Relaxed structures from a DFT study of interstitial Be at the perfect 60° dislocation in Si (Fd-3m)

They can include metastable forms and reference structures, such as a clean host or a free molecule. Learned potentials proposed many of the starting structures, and made any amorphous part.

The defect in the dipole's cell (BeSi576, charge -2), relaxed in r2SCAN:
577
Lattice="18.2425 -18.9558 -1.0481 21.6862 18.9558 0.6063 0 0 15.3992" pbc="T T T"
Si 23.82 -0.403 -0.175
Si 25.957 0.44 -0.179
Si 17.623 -2.761 -0.063
Si 19.86 -16.198 0.012
Si 22.132 -15.391 0.023
Si 20.048 -6.721 0.049
Si 22.258 -5.923 0.049
Si 15.473 -3.598 0.004
Si 22.102 -3.559 -0.034
Si 24.309 -2.74 -0.013
Si 15.52 -15.438 0.065
Si 15.662 -13.086 0.134
Si 22.294 -13.026 0.071
Si 24.561 -12.262 0.11
Si 17.865 -12.25 0.087
Si 17.9 -9.891 0.105
Si 24.602 -9.87 0.107
Si 20.109 -9.083 0.08
Si 13.497 -6.834 0.143
Si 26.843 -6.649 0.12
Si 15.639 -5.951 0.084
Si 29.089 -3.309 0.135
Si 11.286 -3.179 0.141
Si 13.546 -9.153 0.173
Si 26.854 -9.073 0.166
Si 29.093 -5.762 0.181
Si 11.345 -9.881 0.34
Si 31.529 -2.636 0.345
Si 10.882 -0.93 0.326
Si 32.268 -0.341 0.413
Si 9.118 -6.14 0.479
Si 38.836 -0.435 0.525
Si 34.546 0.392 0.51
Si 6.901 -6.78 0.601
Si 9.128 -3.853 0.586
Si 34.985 2.728 0.727
Si 4.964 -2.737 0.754
Si 30.818 3.829 0.887
Si 33.041 6.768 0.879
Si 5.423 -0.403 0.968
Si 7.697 0.318 1.034
Si 1.164 0.42 0.98
Si 30.826 6.12 0.993
Si 8.405 2.623 1.131
Si 28.595 9.868 1.136
Si 29.072 0.898 1.18
Si 28.661 3.149 1.328
Si 10.842 3.29 1.34
Si 10.846 5.743 1.294
Si 26.444 6.814 1.322
Si 13.086 9.055 1.312
Si 26.396 9.135 1.298
Si 24.283 13.075 1.345
Si 17.676 5.912 1.429
Si 24.299 5.938 1.392
Si 13.095 6.632 1.358
Si 19.888 6.71 1.428
Si 19.83 9.073 1.397
Si 15.333 9.871 1.362
Si 22.04 9.88 1.373
Si 22.078 12.239 1.391
Si 15.373 12.27 1.352
Si 17.645 13.024 1.404
Si 24.43 15.427 1.415
Si 15.624 2.724 1.493
Si 22.314 2.749 1.54
Si 17.832 3.546 1.513
Si 24.465 3.585 1.473
Si 17.811 15.39 1.45
Si 20.095 16.191 1.472
Si 13.972 -0.459 1.672
Si 20.534 -0.412 1.728
Si 16.112 0.386 1.661
Si 22.71 0.406 1.736
Si 27.192 -0.293 1.763
Si 18.789 -15.396 1.945
Si 18.752 -3.568 1.879
Si 25.544 -3.497 1.942
Si 14.369 -2.81 1.924
Si 20.936 -2.759 1.869
Si 16.56 -16.246 1.969
Si 18.954 -13.038 2.001
Si 21.187 -12.23 1.995
Si 21.231 -9.865 2.005
Si 16.803 -9.099 2.035
Si 23.466 -9.074 2.021
Si 16.737 -6.746 2.01
Si 23.423 -6.696 1.984
Si 18.921 -5.927 1.966
Si 25.656 -5.881 2.021
Si 12.354 -3.907 2.045
Si 27.785 -2.609 1.999
Si 14.597 -12.268 2.066
Si 14.619 -9.93 2.094
Si 27.979 -9.921 2.109
Si 30.226 -6.623 2.131
Si 12.43 -6.189 2.121
Si 32.51 -5.882 2.235
Si 31.207 0.704 2.247
Si 10.239 -9.162 2.304
Si 32.638 -3.498 2.274
Si 34.978 -2.764 2.344
Si 10.223 -6.861 2.364
Si 35.527 -0.442 2.438
Si 8.107 -2.946 2.547
Si 37.79 0.377 2.455
Si 5.852 -5.958 2.551
Si 5.917 -3.628 2.647
Si 33.989 3.606 2.668
Si 10.837 -0.898 2.773
Si 31.783 2.929 2.752
Si 34.076 5.938 2.772
Si 2.198 -0.396 2.904
Si 4.473 0.419 2.939
Si 8.558 -0.662 2.954
Si 4.973 2.75 2.995
Si 29.727 6.823 2.969
Si 29.7 9.128 3.031
Si 7.309 3.474 3.059
Si 7.432 5.863 3.091
Si 27.555 6.054 3.232
Si 9.715 6.602 3.195
Si 11.962 9.902 3.217
Si 25.305 9.939 3.219
Si 12.15 2.623 3.32
Si 14.287 5.873 3.303
Si 16.518 6.693 3.339
Si 23.193 6.731 3.316
Si 16.473 9.074 3.299
Si 23.132 9.085 3.291
Si 18.711 9.86 3.32
Si 18.754 12.227 3.328
Si 25.329 12.267 3.254
Si 20.992 13.029 3.327
Si 25.568 2.797 3.414
Si 14.397 3.491 3.382
Si 21.18 3.56 3.446
Si 27.654 3.73 3.351
Si 21.009 5.919 3.36
Si 21.165 15.387 3.386
Si 23.404 16.229 3.369
Si 12.684 0.303 3.498
Si 18.996 2.75 3.461
Si 17.22 -0.424 3.63
Si 19.383 0.402 3.624
Si 23.924 -0.389 3.681
Si 26.091 0.485 3.685
Si 15.483 -3.603 3.85
Si 22.108 -3.552 3.814
Si 17.63 -2.767 3.794
Si 24.323 -2.738 3.837
Si 19.853 -16.196 3.859
Si 15.502 -15.439 3.9
Si 22.124 -15.382 3.869
Si 22.292 -13.021 3.918
Si 17.862 -12.252 3.933
Si 20.109 -9.082 3.928
Si 20.052 -6.718 3.895
Si 15.638 -5.958 3.94
Si 22.264 -5.919 3.895
Si 11.209 -2.999 3.856
Si 15.654 -13.084 3.97
Si 24.559 -12.257 3.956
Si 17.899 -9.892 3.952
Si 24.602 -9.867 3.954
Si 26.854 -9.072 4.013
Si 13.509 -6.875 4.047
Si 26.842 -6.649 3.968
Si 29.09 -5.763 4.027
Si 29.084 -3.313 3.978
Si 13.55 -9.186 4.052
Si 11.343 -9.908 4.195
Si 31.507 -2.643 4.18
Si 32.096 -0.314 4.195
Si 9.127 -6.093 4.317
Si 34.435 0.401 4.327
Si 6.913 -6.757 4.444
Si 9.121 -3.793 4.411
Si 38.817 -0.44 4.368
Si 4.988 -2.738 4.62
Si 34.96 2.725 4.559
Si 33.031 6.739 4.734
Si 1.132 0.428 4.816
Si 30.826 3.779 4.761
Si 5.529 -0.416 4.858
Si 30.817 6.078 4.856
Si 7.87 0.296 4.971
Si 8.439 2.63 4.991
Si 28.602 9.887 4.984
Si 10.852 5.748 5.148
Si 26.43 6.864 5.123
Si 26.391 9.174 5.122
Si 10.857 3.298 5.197
Si 24.302 5.945 5.237
Si 13.098 6.634 5.207
Si 13.087 9.057 5.162
Si 19.828 9.074 5.249
Si 15.337 9.857 5.22
Si 22.04 9.88 5.224
Si 15.383 12.246 5.216
Si 22.078 12.24 5.244
Si 24.288 13.068 5.206
Si 15.614 2.723 5.341
Si 28.73 2.996 5.298
Si 24.46 3.589 5.328
Si 17.672 5.911 5.281
Si 19.886 6.709 5.282
Si 17.649 13.011 5.259
Si 17.821 15.372 5.31
Si 24.444 15.424 5.279
Si 20.093 16.184 5.321
Si 22.311 2.756 5.384
Si 17.828 3.543 5.364
Si 13.839 -0.504 5.495
Si 16.007 0.375 5.497
Si 20.554 -0.411 5.558
Si 22.719 0.412 5.553
Si 18.759 -3.57 5.732
Si 20.941 -2.759 5.718
Si 27.244 -0.323 5.672
Si 16.541 -16.242 5.811
Si 18.778 -15.4 5.792
Si 18.948 -13.042 5.85
Si 21.183 -12.234 5.845
Si 23.419 -6.701 5.834
Si 18.929 -5.929 5.816
Si 12.283 -3.74 5.809
Si 25.541 -3.507 5.794
Si 14.371 -2.813 5.761
Si 14.613 -12.284 5.921
Si 21.227 -9.868 5.854
Si 16.808 -9.098 5.885
Si 23.463 -9.079 5.871
Si 16.746 -6.743 5.86
Si 12.382 -6.065 5.937
Si 25.652 -5.889 5.873
Si 27.787 -2.641 5.854
Si 14.636 -9.956 5.953
Si 27.979 -9.917 5.958
Si 30.226 -6.618 5.98
Si 10.243 -9.146 6.143
Si 32.509 -5.877 6.082
Si 32.637 -3.491 6.112
Si 10.214 -6.842 6.203
Si 34.975 -2.76 6.188
Si 31.385 0.641 6.213
Si 35.478 -0.43 6.257
Si 37.762 0.38 6.288
Si 29.098 0.89 6.347
Si 5.868 -5.952 6.405
Si 8.168 -2.945 6.42
Si 5.96 -3.619 6.51
Si 34.028 3.611 6.531
Si 31.838 2.922 6.624
Si 34.091 5.94 6.626
Si 2.172 -0.391 6.722
Si 4.43 0.431 6.742
Si 4.971 2.755 6.832
Si 29.724 6.833 6.817
Si 8.76 -0.721 6.912
Si 7.308 3.49 6.897
Si 7.431 5.873 6.935
Si 29.706 9.138 6.876
Si 27.51 6.179 7.049
Si 9.714 6.609 7.043
Si 27.589 3.898 7.116
Si 23.137 9.087 7.142
Si 11.963 9.905 7.066
Si 25.321 9.916 7.082
Si 25.346 12.254 7.112
Si 12.152 2.592 7.178
Si 14.393 3.48 7.235
Si 14.283 5.865 7.154
Si 21.017 5.917 7.211
Si 16.514 6.688 7.194
Si 23.202 6.733 7.167
Si 16.471 9.068 7.157
Si 18.707 9.858 7.175
Si 18.75 12.225 7.187
Si 20.987 13.027 7.179
Si 21.156 15.384 7.237
Si 23.387 16.233 7.211
Si 19 2.749 7.31
Si 25.578 2.793 7.252
Si 21.186 3.556 7.299
Si 17.221 -0.419 7.445
Si 12.747 0.276 7.424
Si 23.834 -0.397 7.521
Si 19.399 0.401 7.454
Si 25.978 0.442 7.515
Si 17.623 -2.761 7.637
Si 19.857 -16.2 7.702
Si 22.129 -15.392 7.716
Si 20.049 -6.721 7.747
Si 22.259 -5.922 7.745
Si 15.473 -3.598 7.704
Si 22.105 -3.557 7.663
Si 24.314 -2.737 7.683
Si 15.514 -15.441 7.764
Si 15.658 -13.089 7.831
Si 22.293 -13.027 7.767
Si 17.862 -12.251 7.785
Si 24.56 -12.263 7.807
Si 17.899 -9.892 7.803
Si 24.601 -9.872 7.805
Si 20.108 -9.083 7.778
Si 13.497 -6.835 7.842
Si 26.842 -6.652 7.818
Si 15.639 -5.951 7.784
Si 29.089 -3.314 7.835
Si 11.286 -3.18 7.841
Si 13.546 -9.154 7.872
Si 26.853 -9.075 7.863
Si 29.091 -5.766 7.881
Si 11.346 -9.884 8.039
Si 31.527 -2.651 8.032
Si 10.883 -0.931 8.027
Si 32.243 -0.357 8.137
Si 9.118 -6.14 8.179
Si 38.819 -0.433 8.206
Si 34.522 0.387 8.232
Si 6.902 -6.779 8.3
Si 9.129 -3.853 8.285
Si 34.978 2.723 8.426
Si 4.964 -2.737 8.452
Si 30.832 3.808 8.602
Si 33.044 6.765 8.575
Si 5.423 -0.403 8.663
Si 7.697 0.317 8.731
Si 1.154 0.42 8.666
Si 30.834 6.104 8.701
Si 29.043 0.934 8.766
Si 8.405 2.623 8.829
Si 28.596 9.868 8.835
Si 28.658 3.175 9.02
Si 10.842 3.29 9.038
Si 10.846 5.742 8.992
Si 26.445 6.818 9.03
Si 13.087 9.053 9.008
Si 26.396 9.137 9.003
Si 24.283 13.074 9.045
Si 17.676 5.912 9.13
Si 24.302 5.937 9.092
Si 13.095 6.63 9.055
Si 19.888 6.71 9.128
Si 19.829 9.073 9.098
Si 15.334 9.867 9.073
Si 22.04 9.88 9.073
Si 22.078 12.239 9.092
Si 15.373 12.264 9.075
Si 17.643 13.026 9.115
Si 24.43 15.427 9.114
Si 15.624 2.723 9.193
Si 22.319 2.749 9.239
Si 17.832 3.546 9.213
Si 24.471 3.584 9.17
Si 17.806 15.394 9.172
Si 20.092 16.191 9.175
Si 13.972 -0.459 9.371
Si 20.545 -0.41 9.427
Si 16.112 0.386 9.361
Si 22.725 0.407 9.437
Si 27.22 -0.294 9.462
Si 18.795 -15.395 9.638
Si 18.755 -3.567 9.578
Si 25.542 -3.5 9.639
Si 14.369 -2.81 9.624
Si 20.939 -2.759 9.567
Si 16.569 -16.241 9.663
Si 18.956 -13.036 9.697
Si 21.188 -12.231 9.693
Si 21.229 -9.866 9.702
Si 16.802 -9.1 9.734
Si 23.464 -9.077 9.719
Si 16.738 -6.746 9.709
Si 23.419 -6.698 9.681
Si 18.922 -5.927 9.665
Si 25.651 -5.888 9.719
Si 12.355 -3.908 9.745
Si 27.783 -2.625 9.7
Si 14.595 -12.273 9.766
Si 14.618 -9.933 9.793
Si 27.975 -9.926 9.807
Si 30.22 -6.637 9.83
Si 12.431 -6.191 9.82
Si 32.496 -5.86 9.949
Si 31.133 0.67 9.938
Si 10.239 -9.164 10.002
Si 32.607 -3.459 9.993
Si 10.223 -6.862 10.063
Si 34.965 -2.734 10.06
Si 37.802 0.38 10.147
Si 5.851 -5.956 10.249
Si 8.107 -2.945 10.246
Si 35.538 -0.413 10.161
Si 5.916 -3.626 10.345
Si 33.992 3.594 10.378
Si 10.836 -0.898 10.473
Si 31.785 2.886 10.484
Si 34.07 5.93 10.47
Si 2.193 -0.394 10.594
Si 4.471 0.417 10.633
Si 8.557 -0.662 10.653
Si 4.969 2.748 10.69
Si 29.728 6.824 10.666
Si 29.699 9.129 10.73
Si 7.307 3.471 10.756
Si 7.429 5.859 10.789
Si 27.562 6.044 10.935
Si 9.713 6.598 10.893
Si 11.962 9.893 10.913
Si 25.305 9.939 10.922
Si 12.149 2.623 11.019
Si 14.286 5.873 11.002
Si 16.518 6.691 11.042
Si 23.194 6.729 11.015
Si 16.474 9.071 11.005
Si 23.132 9.084 10.991
Si 18.711 9.86 11.022
Si 18.756 12.227 11.032
Si 25.329 12.267 10.956
Si 20.993 13.03 11.027
Si 25.569 2.794 11.114
Si 14.396 3.491 11.081
Si 21.181 3.558 11.145
Si 27.66 3.715 11.058
Si 21.009 5.917 11.06
Si 21.167 15.389 11.087
Si 23.406 16.229 11.067
Si 12.684 0.303 11.198
Si 18.997 2.748 11.159
Si 17.222 -0.424 11.328
Si 19.387 0.401 11.322
Si 23.945 -0.386 11.384
Si 26.119 0.489 11.39
Si 15.483 -3.603 11.549
Si 22.111 -3.549 11.513
Si 17.631 -2.767 11.493
Si 24.327 -2.737 11.536
Si 19.853 -16.196 11.557
Si 15.552 -15.401 11.602
Si 22.123 -15.388 11.568
Si 22.287 -13.027 11.617
Si 17.877 -12.238 11.633
Si 20.115 -9.076 11.627
Si 20.055 -6.713 11.594
Si 15.638 -5.958 11.639
Si 22.266 -5.916 11.594
Si 11.209 -2.999 11.555
Si 15.674 -13.058 11.672
Si 24.552 -12.269 11.656
Si 17.906 -9.882 11.652
Si 24.589 -9.884 11.653
Si 26.836 -9.1 11.713
Si 13.51 -6.876 11.746
Si 26.808 -6.692 11.667
Si 29.044 -5.843 11.726
Si 29.02 -3.43 11.674
Si 13.549 -9.187 11.751
Si 11.342 -9.909 11.893
Si 31.354 -2.661 11.872
Si 30.289 -0.462 11.918
Be 32.417 0.013 11.891
Si 9.127 -6.094 12.016
Si 6.912 -6.753 12.142
Si 9.12 -3.794 12.11
Si 38.828 -0.437 12.064
Si 34.532 0.5 12.073
Si 4.99 -2.738 12.319
Si 35.031 2.786 12.268
Si 33.032 6.736 12.433
Si 1.141 0.427 12.513
Si 30.813 3.784 12.457
Si 5.525 -0.415 12.556
Si 30.815 6.084 12.554
Si 7.868 0.296 12.67
Si 8.436 2.629 12.691
Si 28.599 9.891 12.68
Si 10.851 5.747 12.847
Si 26.434 6.853 12.825
Si 26.393 9.167 12.823
Si 10.856 3.297 12.897
Si 24.302 5.942 12.936
Si 13.098 6.634 12.907
Si 13.086 9.057 12.862
Si 19.83 9.072 12.948
Si 15.335 9.863 12.92
Si 22.041 9.88 12.923
Si 22.08 12.24 12.943
Si 15.378 12.257 12.915
Si 24.289 13.071 12.906
Si 15.613 2.723 13.04
Si 28.74 2.954 13.001
Si 24.458 3.587 13.027
Si 17.673 5.908 12.981
Si 19.886 6.707 12.981
Si 17.647 13.018 12.959
Si 17.818 15.381 13.01
Si 24.446 15.426 12.978
Si 20.096 16.188 13.021
Si 22.309 2.753 13.083
Si 17.828 3.54 13.063
Si 13.839 -0.504 13.194
Si 16.007 0.375 13.195
Si 22.723 0.41 13.25
Si 20.556 -0.412 13.256
Si 18.759 -3.57 13.431
Si 20.942 -2.759 13.417
Si 27.257 -0.314 13.401
Si 16.56 -16.236 13.516
Si 18.792 -15.398 13.497
Si 21.186 -12.234 13.547
Si 23.415 -6.702 13.536
Si 18.93 -5.928 13.516
Si 12.282 -3.74 13.508
Si 25.535 -3.509 13.498
Si 14.371 -2.813 13.461
Si 18.953 -13.039 13.552
Si 14.617 -12.278 13.622
Si 21.227 -9.867 13.555
Si 16.81 -9.095 13.585
Si 23.462 -9.081 13.571
Si 16.747 -6.741 13.56
Si 12.382 -6.066 13.636
Si 25.648 -5.894 13.574
Si 27.781 -2.648 13.553
Si 14.638 -9.952 13.654
Si 27.976 -9.921 13.659
Si 30.219 -6.627 13.678
Si 10.241 -9.148 13.842
Si 32.496 -5.843 13.764
Si 32.609 -3.433 13.793
Si 10.214 -6.843 13.902
Si 34.973 -2.73 13.876
Si 31.459 0.658 13.866
Si 35.545 -0.41 13.96
Si 37.809 0.382 14.003
Si 5.868 -5.951 14.105
Si 8.168 -2.945 14.12
Si 29.133 0.857 14.123
Si 5.96 -3.618 14.21
Si 34.044 3.623 14.23
Si 31.844 2.951 14.311
Si 34.092 5.95 14.331
Si 2.172 -0.39 14.427
Si 4.431 0.43 14.445
Si 4.969 2.754 14.534
Si 29.717 6.843 14.51
Si 8.758 -0.72 14.612
Si 7.307 3.487 14.598
Si 7.429 5.87 14.636
Si 29.701 9.145 14.572
Si 27.515 6.153 14.746
Si 9.714 6.606 14.744
Si 27.593 3.864 14.818
Si 23.137 9.086 14.841
Si 11.963 9.9 14.77
Si 25.322 9.916 14.78
Si 25.347 12.255 14.81
Si 12.152 2.592 14.878
Si 14.393 3.481 14.935
Si 14.282 5.866 14.855
Si 21.017 5.916 14.91
Si 16.514 6.687 14.891
Si 23.202 6.732 14.865
Si 16.472 9.067 14.852
Si 18.708 9.857 14.871
Si 18.753 12.223 14.88
Si 20.989 13.027 14.877
Si 21.16 15.386 14.935
Si 23.391 16.234 14.911
Si 18.999 2.748 15.009
Si 25.567 2.789 14.955
Si 21.184 3.555 14.997
Si 17.22 -0.419 15.143
Si 12.747 0.276 15.123
Si 19.397 0.4 15.151
